V2CoGa (space group Ama2); MACE-MPA-0 (machine-learned potential); bulk modulus: 158 GPa
NiCo2Ge2 (space group Pmma); PET-OMat-S (machine-learned potential); bulk modulus: 173 GPa